Calculated properties

According to r2SCAN, tetragonal Y$_{2}$Sc$_{4}$Ge$_{3}$O$_{2}$ (space group I4/mmm) has an E$_{f}$ of -1.85 eV per atom.

At the r²SCAN+D3(BJ)-ATM level, a 2D slab of monoclinic HfZrS$_{2}$Te$_{2}$ (space group P2/m) (3 monolayers) (remark: doubtful) shows a vacuum work function of 5.11 eV.

According to PBEsol, tetragonal SrLa$_{3}$LiMg (space group I4/mmm) has a cell volume per atom of 33.5 Å³/atom.

According to r²SCAN+SOC, the V$_\text{Y}^{0}$ defect in tetragonal Y$_{4}$ZrN$_{5}$ (space group I4/m) (30-atom supercell, referenced to the pure elements) (remark: doubtful: it includes the strain energy of another functional's geometry) has a formation energy of 4.72 eV.

At the BEEF-vdW level, the (11$\bar{2}$0) facet of rhombohedral YScSe$_{2}$ (space group R3m) (thickness t = 3.8 Å) shows an electronic density of states near the Fermi level (within about 0.2 eV) of 0.896 states/eV per atom.

At the SCAN+rVV10 level, tetragonal In$_{4}$Al$_{3}$N$_{7}$ (space group I$\bar{4}$m2) shows a calculated largest gap near E$_{F}$ of 1.097 eV and a calculated HOMO-LUMO energy gap ΔE$_{HL}$ of 1.097 eV.

At the r2SCAN level, the Se$_\text{O}$ defect in layered lithium niobite (substituted fraction x = 1/16) shows a cell parameter a of 2.943 angstrom, a c-axis length of 10.80 angstrom, an average of the 6 shortest interatomic distances from the doping site of 2.392 angstrom and a relative change in volume per atom of 6.351 %.

At the HSE06 level, the As$_\text{Ga}^{0}$ defect (site 2 of 3) in monoclinic In$_{3}$Ga$_{3}$P$_{5}$As (space group Pm) (24-atom host supercell) shows a calculated largest gap near E$_{F}$ of 0.284 eV, a calculated HOMO-LUMO energy gap ΔE$_{HL}$ of 0.284 eV, a net spin magnetization integrated over the cell of 0.000 μB and a maximum spin magnetic moment on a single atom of 0.000 μB.